DFT results

| Compound | Symmetry | System | Method | Result |
|---|---|---|---|---|
| Zn3Ga2O6 | R3m | +3% shear strain between [11-20] and [1-100] | PBE | mean distance to the nearest neighbour 1.977 Å; shortest distance from Zn to its first shell of neighbours 1.991 Å; longest distance from Zn to its first shell of neighbours 2.000 Å |
| Al4AsSb3 | I-42m, No. 121 | +2.4% biaxial (001) strain at constant perpendicular cell length | PBEsol | mean distance to the nearest neighbour 2.596 Å; shortest distance from Al to its first shell of neighbours 2.531 Å; longest distance from Al to its first shell of neighbours 2.724 Å |
| SnSi7Ge8 | P-4m2, No. 115 | +1.5% shear deformation between [001] and [100] | PBEsol | mean distance to the nearest neighbour 2.418 Å; shortest distance from Si to its first shell of neighbours 2.398 Å; longest distance from Si to its first shell of neighbours 2.426 Å |
| Ti2SnO6 | C2, No. 5 | at the lattice parameters of SnGe2O6 | PBEsol | mean distance to the nearest neighbour 1.815 Å; mean distance from the Ti site to its 4 nearest neighbours 1.807 Å |
| AlB2-type vanadium diboride | P6/mmm, No. 191 | +1.6% axial strain along [1-100] at fixed cross-section | PBE | mean distance to the nearest neighbour 1.927 Å; shortest distance from B to its first shell of neighbours 1.739 Å; longest distance from B to its first shell of neighbours 1.753 Å |
| boron suboxide | R-3m, No. 166 | -4.5% axial strain along [0001] at fixed cross-section | r2SCAN | mean distance to the nearest neighbour 1.555 Å; shortest distance from O to its first shell of neighbours 1.491 Å; longest distance from O to its first shell of neighbours 1.491 Å |
| NiO8Cl2 | - | 2D slab, isotropic in-plane strain of +1% | PBEsol | mean distance to the nearest neighbour 1.511 Å; height between the outermost atoms 6.295 Å; shortest distance from Ni to its first shell of neighbours 2.033 Å; longest distance from Ni to its first shell of neighbours 2.033 Å |
| cubic lanthanum aluminate | Pm-3m, No. 221 | +3.38% shear deformation between [001] and [110] | PBE | mean distance to the nearest neighbour 2.058 Å; shortest distance from O to its first shell of neighbours 1.906 Å; longest distance from O to its first shell of neighbours 1.907 Å |
| GeSSe | - | sheet, -0.8% biaxial strain in its plane | PBEsol | mean distance to the nearest neighbour 2.454 Å; height between the outermost atoms 2.924 Å; shortest distance from S to its first shell of neighbours 2.420 Å; longest distance from S to its first shell of neighbours 2.420 Å |
| Li2HOI | Pnma, No. 62 | +3.6% shear deformation between [100] and [010] | PBE | mean distance to the nearest neighbour 1.711 Å; shortest distance from H to its first shell of neighbours 0.981 Å; longest distance from H to its first shell of neighbours 0.981 Å |
| zinc-blende cadmium sulfide | F-43m, No. 216 | +3% shear deformation between [001] and [110] | PBEsol | mean distance to the nearest neighbour 2.523 Å; shortest distance from S to its first shell of neighbours 2.523 Å; longest distance from S to its first shell of neighbours 2.531 Å |
| Ca2FeTaO6 | P4/mmm, No. 123 | at the lattice parameters of Pb2FeTaO6 | PBEsol | mean distance to the nearest neighbour 2.096 Å; mean distance from the Ca site to its 12 nearest neighbours 2.829 Å |